First-principles data

formula, system, functional, remark, result
"SiO2 (amorphous, ordinary density, from bond switching)", "reaction Si-O + HBr → Si-Br + H-O of one molecule with one Si-O bond, for one 1.63 Å Si–O bond selected for low product energy, attacked Si coordinated by 4 O, leaving O by 2 Si, Si–O–Si angle 133°", r2SCAN+rVV10, not checked against measurements; the glass is a bond-switching model, initial-state energy (molecule next to the bond) referenced to the free gas and the bare glass -0.48 eV
a-Ga-Zn-O (cation ratio Ga:Zn = 1:1), "Zn atom (with a share of the trapped electrons; neighbours O at 1.95, 2.04 and 2.34 Å; nearest metal Ga at 2.41 Å; 2.73 Å from the defect) at interstitial H (charge -1; as a hydroxyl; nearest metals Zn at 2.2 Å, Ga at 2.5 Å, Zn at 2.5 Å, Zn at 2.7 Å and Ga at 3.0 Å)", r2SCAN ΔSCF, "not checked against measurements; a learned potential made the glass; metals trap two of the electrons; without the cell's charged background, about 0.2 eV higher per unit of positive charge", Zn 2p BE shift vs. mean Zn BE of the defect-free film -0.24 eV
zircon-type hafnium silicate, "pair made of a silicon antisite on the hafnium site and boron at the silicon position, charge state 0, total spin 1/2, approximate point group C1", DD-PBE0 on HSE06 geometries, "a lower, rearranged state exists", integrated spin density summed over all B sites 0.00 electrons; integrated spin density summed over all Hf sites -0.01 electrons; integrated spin density summed over all O sites 1.01 electrons; integrated spin density summed over all Si sites 0.00 electrons
"SnS-type single-layer SnGeSSe (top sublayer Ge + Se, bottom sublayer Sn + S)", relaxed from a polar initial structure, r2SCAN+rVV10, not checked against measurements, effective charge from the dipole moment per metal atom divided by its polar displacement 4.5 e